First-principles data

[MACE-MPA-0 (machine-learned potential)] barium chromium antimonide BaCrSb2 [I4/mmm]: E_f = -0.4 eV/atom
[PET-OMAD-S (machine-learned potential)] Sn4SSe3 [P4/mmm]: E_f = -0.4 eV/atom
[rev-vdW-DF2] WMoSe4 [P-6m2]: E_f = -0.6 eV/atom
[PBE+D3(BJ)] TaPI [P-6m2], P-6m2 order with 5% unlike pairs: E_f = -0.3 eV/atom
[PET-OMat-S (machine-learned potential)] MoB2 [P63/mmc]: E_f = -0.4 eV/atom; vs experiment: MoB2 (phase not stated): formation enthalpy -23 kcal/mol, or -0.332 eV/atom (298 K)
[PBE+D3(BJ)] InVTe4 [P21/m], spins ferromagnetic: E_f = -0.2 eV/atom
[DFT-PBE] titanium tin sulfide TiSnS4 [P-4m2]: E_f = -0.6 eV/atom
[DFT-PBEsol] Mo4MnFeB4 [P4/m]: E_f = -0.5 eV/atom